Calculated properties

At the DFT-r2SCAN level, Pd₄Pt (space group R3̄m) shows a mean spins with what they induce (Pt) of 0.37 μB.